Simulation summary

At the CCSD(T)//ωB97X-D3(BJ) level, the gas-phase dissociative ionization e⁻ + SbH2(NMe2) → SbH2⁺ + NMe2 + 2 e⁻ (remark: not checked against measurements) shows a thermochemical threshold at 0 K of 10.67 eV.

According to PBE0-D3(BJ)//ωB97X-D3(BJ), O⁺ fragment ion production via e⁻ + NiOF → NiF + O⁺ + 2e⁻ in the gas phase (remark: not checked against measurements) has a thermochemical threshold at 0 K of 17.80 eV.

According to CCSD(T)//ωB97X-D3(BJ), the gas-phase dissociative electron attachment e⁻ + EtOH → OEt⁻ + H (parent molecule: ethanol) (remark: not checked against measurements) has a thermochemical threshold at 0 K of 2.77 eV.

According to B2GP-PLYP-D3(BJ)//ωB97X-D3(BJ), the gas-phase dissociative electron attachment e⁻ + AlH2(tBu) → AlH(tBu) + H⁻ (remark: not checked against measurements) has a thermochemical threshold at 0 K of 2.97 eV.

According to B2GP-PLYP-D3(BJ)//ωB97X-D3(BJ), the gas-phase dissociative ionization e⁻ + V(SiH3)3 → V(SiH3)2 + SiH3⁺ + 2 e⁻ (remark: not checked against measurements; spin-contaminated) has a thermochemical threshold at 0 K of 9.56 eV.

According to PBE0-D3(BJ)//ωB97X-D3(BJ), the gas-phase dissociative ionization e⁻ + GaMe3(OH2) → GaMe2(OH2) + CH3⁺ + 2 e⁻ (remark: not checked against measurements) has a thermochemical threshold at 0 K of 13.19 eV.

According to PBE0-D3(BJ)//ωB97X-D3(BJ), ion-pair production in the gas phase (e + SnH3(NH2) → SnH3⁺ + NH2⁻ + e) (remark: not checked against measurements) has a thermochemical threshold at 0 K of 10.11 eV.

According to ωB97M-V//ωB97X-D3(BJ), the gas-phase dissociative electron attachment e⁻ + LuF → Lu + F⁻ (remark: not checked against measurements; includes a large, rough spin-orbit shift; an atom's spin-orbit lowering may be too small) has a thermochemical threshold at 0 K of 4.00 eV.

According to B2GP-PLYP-D3(BJ)//ωB97X-D3(BJ), the gas-phase ion-pair formation e⁻ + RhCp(CO)(PH3) → Rh(CO)(PH3)⁺ + Cp⁻ + e⁻ (remark: not checked against measurements; a ground state's spin is unsure) has a thermochemical threshold at 0 K of 9.17 eV.

At the r2SCAN-D4//ωB97X-D3(BJ) level, the OH⁻ + Bi(OH)2 fragmentation channel in DEA to gaseous Bi(OH)3 (remark: not checked against measurements) shows a thermochemical threshold at 0 K of 1.72 eV.

According to PBE0-D3(BJ)//ωB97X-D3(BJ), the gas-phase ion-pair formation e⁻ + Rh(N2) → Rh⁻ + N2⁺ + e⁻ (remark: not checked against measurements; an atom's spin-orbit lowering may be too small) has a thermochemical threshold at 0 K of 15.70 eV.

According to PBE0-D3(BJ)//ωB97X-D3(BJ), the gas-phase dissociative ionization e⁻ + SiH3(NsBu2) → SiH3⁺ + NsBu2 + 2 e⁻ (remark: not checked against measurements) has a thermochemical threshold at 0 K of 11.73 eV.

According to B2GP-PLYP-D3(BJ)//ωB97X-D3(BJ), the gas-phase electron-impact dissociative ionization Rh(C2H4) + e⁻ → C2H4⁺ + Rh + 2e⁻ (remark: not checked against measurements; a ground state's spin is unsure; an atom's spin-orbit lowering may be too small) has a thermochemical threshold at 0 K of 12.15 eV.

According to ωB97M-V//ωB97X-D3(BJ), the gas-phase dissociative ionization e⁻ + GeMe3(StBu) → GeMe3 + StBu⁺ (rearranged) + 2 e⁻ (remark: not checked against measurements) has a thermochemical threshold at 0 K of 9.70 eV.

At the B2GP-PLYP-D3(BJ)//ωB97X-D3(BJ) level, the gas-phase dissociative ionization e⁻ + TaCl4(OPh) → TaCl4 + OPh⁺ + 2 e⁻ (remark: not checked against measurements) shows a thermochemical threshold at 0 K of 12.07 eV.

According to B2GP-PLYP-D3(BJ)//ωB97X-D3(BJ), Cl⁺ fragment ion production via e⁻ + HfCl3(NC4H8) → HfCl2(NC4H8) + Cl⁺ + 2e⁻ in the gas phase (ligand: pyrrolidino) (remark: not checked against measurements) has a thermochemical threshold at 0 K of 18.24 eV.